Relaxed structures from a DFT study of the reaction MoO2(acac)2* → MoO(acac)2* + O* on Mo(110) precovered with 4.6 NH per nm²

They can include metastable forms and reference structures, such as a clean host or a free molecule. Learned potentials proposed many of the starting structures, and made any amorphous part.

A slab (H8Mo100N8), relaxed in rev-vdW-DF2 with the first 50 atoms held:
116
Lattice="13.6343 0 0 -4.5448 12.8545 0 0 0 27.5" pbc="T T F"
Mo 0 0 6
Mo 2.727 0 6
Mo 5.454 0 6
Mo 8.181 0 6
Mo 10.907 0 6
Mo -0.909 2.571 6
Mo 1.818 2.571 6
Mo 4.545 2.571 6
Mo 7.272 2.571 6
Mo 9.998 2.571 6
Mo -1.818 5.142 6
Mo 0.909 5.142 6
Mo 3.636 5.142 6
Mo 6.363 5.142 6
Mo 9.089 5.142 6
Mo -2.727 7.713 6
Mo 0 7.713 6
Mo 2.727 7.713 6
Mo 5.454 7.713 6
Mo 8.181 7.713 6
Mo -3.636 10.284 6
Mo -0.909 10.284 6
Mo 1.818 10.284 6
Mo 4.545 10.284 6
Mo 7.272 10.284 6
Mo 0.909 1.286 8.226
Mo 3.636 1.286 8.226
Mo 6.363 1.286 8.226
Mo 9.089 1.286 8.226
Mo 11.816 1.286 8.226
Mo 0 3.856 8.226
Mo 2.727 3.856 8.226
Mo 5.454 3.856 8.226
Mo 8.181 3.856 8.226
Mo 10.907 3.856 8.226
Mo -0.909 6.427 8.226
Mo 1.818 6.427 8.226
Mo 4.545 6.427 8.226
Mo 7.272 6.427 8.226
Mo 9.999 6.427 8.226
Mo -1.818 8.998 8.226
Mo 0.909 8.998 8.226
Mo 3.636 8.998 8.226
Mo 6.363 8.998 8.226
Mo 9.089 8.998 8.226
Mo -2.727 11.569 8.226
Mo 0 11.569 8.226
Mo 2.727 11.569 8.226
Mo 5.454 11.569 8.226
Mo 8.181 11.569 8.226
Mo 2.706 0.001 10.441
Mo 4.484 2.545 10.412
Mo 9.965 2.552 10.411
Mo 12.683 2.555 10.448
Mo 6.369 5.114 10.419
Mo 2.781 7.745 10.423
Mo -3.596 10.287 10.438
Mo 1.838 10.295 10.437
Mo 4.554 10.303 10.446
Mo 8.179 0.009 10.459
Mo 10.896 0 10.452
Mo 1.77 2.588 10.476
Mo 7.24 2.565 10.484
Mo 0.911 5.137 10.458
Mo 3.651 5.142 10.476
Mo 9.088 5.117 10.478
Mo 11.824 5.112 10.468
Mo -2.668 7.69 10.527
Mo 0.05 7.716 10.455
Mo 5.514 7.699 10.462
Mo 8.243 7.732 10.455
Mo -0.871 10.275 10.467
Mo 7.288 10.288 10.453
Mo 0.913 12.839 10.487
Mo 9.08 12.852 10.451
Mo 9.036 1.227 12.648
Mo 11.781 1.249 12.58
Mo 0.882 1.283 12.586
Mo 3.581 1.299 12.59
Mo 6.255 1.306 12.623
Mo 10.759 3.685 12.641
Mo 5.363 3.769 12.621
Mo 2.63 3.881 12.634
Mo 8.09 3.93 12.627
Mo 4.72 6.378 12.632
Mo 2.131 6.534 12.619
Mo 3.756 8.949 12.568
Mo -2.758 11.543 12.574
Mo 5.511 11.514 12.592
Mo -0.103 11.596 12.616
Mo 8.195 11.57 12.583
Mo -0.205 3.816 12.694
Mo 10.221 6.328 12.697
Mo -0.519 6.455 12.713
Mo 7.462 6.529 12.666
Mo -1.807 8.962 12.722
Mo 1.008 9.02 12.732
Mo 6.343 9.043 12.656
Mo 9.071 8.982 12.727
Mo 2.739 11.493 12.711
N 1.088 5.115 13.748
N 11.774 5.14 13.759
N 6.351 5.156 13.798
N 7.614 0.379 13.9
N 10.422 8.016 13.926
N 1.231 10.717 13.939
N -0.409 8.119 13.99
N 7.616 8.123 13.981
H 1.094 5.144 14.777
H 6.335 5.144 14.825
H 11.771 5.101 14.788
H 7.654 0.37 14.925
H 10.494 7.941 14.948
H -0.399 8.138 15.017
H 7.646 8.111 15.006
H 1.198 10.748 14.965
